We ran DFT (r2SCAN) on a film with its surfaces parallel to the (10-10) planes of Cd2MgS3 (roughly 10 Å in thickness, a {211} face of the cubic parent, outermost cadmium substituted with manganese) and found that its CBM depth below vacuum is 4.12 eV.
When germanium substituting for aluminum in AlInTe3 (space group R3m) (1 in every 7 substituted) is calculated with r²SCAN+rVV10, the a-axis length is 4.166 Å, the lattice constant c is 29.96 Å and the relative change in volume per atom is 3.259 %.
When BiSb7O4S8 (space group I4mm) is calculated with rev-vdW-DF2, the enthalpy of mixing ΔH_mix from the P4/nmm end members Bi2OS2 and Sb2OS2 is -8.047 meV atom⁻¹.
When molybdenum substituting for aluminum in AlO4W (space group C2/m) (1 in every 8 substituted) is calculated with r²SCANh (remark: doubtful: the cells may differ in a second way, such as a distortion that only some of them made, so their differences needn't come from the stated change), the theoretical maximum gap around the Fermi energy is 0.994 eV and the theoretical HOMO-LUMO energy gap ΔE_HL is 0.994 eV.
When iron substituting for indium (site 1 of 8) in AsIn4P3 (space group Pm) (1 in every 16 substituted) is calculated with DFT (PBEsol) (remark: doubtful: the moment doesn't fit the electron count, so bands are partly filled on this k-mesh), the M_tot per cell is 3.209 μ_B and the largest local magnetic moment (spin contribution) is 2.533 μ_B.
We ran DFT (r2SCAN) on nickel substituting for cobalt in Co2La3Sn7 (space group P2/m) (1 in every 4 substituted) and found that its substitution energy is -0.66 eV.
When As3BeMgPSi2 (space group P1) is calculated with DFT (PBEsol), the v_L (polycrystal) is 6.042 km/s, the shear sound speed (polycrystalline) is 3.377 km/s and the Debye temperature Θ_D from the average sound velocity is 409.5 K.
We ran PET-OMat-S (machine-learned potential) on Ga4Li4S4Se3Te (space group P1) and found that its shear sound speed (polycrystalline) is 2.343 km/s and its Debye temperature Θ_D from the average sound velocity is 273.4 K.
We ran DFT (PBEsol) on nickel substituting for silicon (4-fold site) in Pt2Si3 (space group P63/mmc) (1 in every 18 substituted) and found that its substitution energy is 0.48 eV.
We ran SCAN on Li substituting for Mg (next to 12 Mg) in Mg14CuBi (space group P-6m2) (1 in 28) and found that its mean density of states in a window of roughly ±0.4 eV centred on E_F is 0.389 states/eV per atom.
When a neutral vacant fluorine site (site 2 of 2) in F4H4O2RbV (space group C2/c) (24-atom cell, chemical potentials of the pure elements) is calculated with r²SCAN+D3(BJ), the E_form is 5.43 eV.
We ran DFT (r2SCAN) on the Al2AsIn2Sb3(11-20) surface (space group P3m1) (6.6-Å-thick slab) and found that its CBM depth below vacuum is 4.36 eV.
We ran r²SCAN+rVV10 on the (110) surface of TiTaFeCo (space group F-43m) (4.2 Å film) (remark: doubtful) and found that its WF is 4.36 eV.
When a neutral sulfur-on-nickel antisite in gersdorffite-P213 (AsNiS) (24-atom simulation cell) is calculated with PBEsol+DMFT, the largest paramagnetic-state d-shell local moment at long times is 0.131 μ_B and the instantaneous d-shell moment (maximum over sites) is 1.052 μ_B.
We ran SG4 on germanium substituting for platinum in L11 CuPt (space group R-3m) (1 in every 16 substituted) (remark: doubtful: it includes the strain energy of another functional's geometry) and found that its substitution energy is 0.09 eV.
When a neutral vacant oxygen site (next to 1 H) in HLi3O4Te (space group P21/m) (36-atom cell, chemical potentials of the pure elements) is calculated with SevenNet-0+D3(BJ) (machine-learned potential), the E_form is 4.33 eV.
We ran DFT (PBEsol) on indium substituting for gallium in GaN2NiTi4 (space group P-6m2) (1 in every 4 substituted) and found that its mean density of states in a window of roughly ±0.4 eV centred on E_F is 0.634 states/eV per atom.
We ran hybrid DFT (HSE06) on the AuPdPtTi(1 0 0) surface (space group I-4m2) (3.9-Å-thick slab) and found that its WF is 5.21 eV.
When zinc substituting for rhodium in AuBa6Pd2Rh (space group R3) (1 in every 4 substituted) is calculated with DFT (PBEsol), the substitution energy is 0.27 eV.
We ran DFT (PBEsol) on K substituting for La in La2AuZnSi2 (space group P-6m2) (1 in 8) and found that its mean density of states in a window of roughly ±0.4 eV centred on E_F is 0.540 states/eV per atom.
When the As2CuLu(1 0 0) surface (space group P4/nmm) (5.7-Å-thick slab) is calculated with hybrid DFT (HSE06), the theoretical electronic band gap is 0.00 eV.
When Al3Fe2Ir (space group P4/mmm) is calculated with DFT (r2SCAN), the mean density of states in a window of roughly ±0.2 eV centred on E_F is 0.637 states/eV per atom, the electron spin polarization in an energy window around E_F is -70.78 % and the largest local magnetic moment (spin contribution) is 0.743 μ_B.
We ran HSE12s on the BrHSSr(11-20) surface (space group P63mc) (11.7-Å-thick slab) and found that its CBM depth below vacuum is 1.83 eV.
When a neutral vacant oxygen site in Cl2CuO2Sr2 (space group I4/mmm) (35-atom simulation cell) is calculated with HISS, the mean density of states in a window of roughly ±0.4 eV centred on E_F is 0.068 states/eV per atom.
When CdPb3SeTe3 (space group Cm) is calculated with SevenNet-l3i5 (machine-learned potential), the V/N is 32.3 Å3/atom.
We ran DFT (r2SCAN) on Al3As2Ga3PSb3 (space group Cm) and found that its theoretical electronic band gap is 0.59 eV.
We ran DFT (r2SCAN) on the Ag8Au2In(1 1 0) surface (space group C2/m) (7.9-Å-thick slab) (remark: doubtful) and found that its mean density of states in a window of roughly ±0.2 eV centred on E_F is 0.329 states/eV per atom.
We ran DFT (r2SCAN) on mercury substituting for gallium in CoGaY (space group P31m) (1 in every 9 substituted) and found that its relative change in volume per atom is 1.321 %.
We ran MACE-MPA-0 (machine-learned potential) on Fe4Co3PtNi2 (space group P4mm) and found that its softest optical mode frequency at q = 0 (negative if unstable) is 70.86 cm-1.
We ran DFT (r2SCAN) on silver substituting for nickel in NiPt2Zn (space group P4/mmm) (1 in every 8 substituted) and found that its a-axis length is 3.935 Å, its lattice constant c is 3.575 Å, its average of the 12 shortest interatomic distances from the doping site is 2.752 Å and its relative change in volume per atom is 2.352 %.
We ran DFT (PBEsol) on GaInIr2 (space group P4/mmm) and found that its K_0 is 219 GPa.
We ran DFT (PBEsol) on Mo4RhV5 (space group P4/mmm) and found that its V/N is 13.9 Å3/atom.